Calculated properties

compound; space group; method; mean electron effective mass [electron masses]
Al4P3As; R3m, #160; PBEsol+D3(BJ); 0.31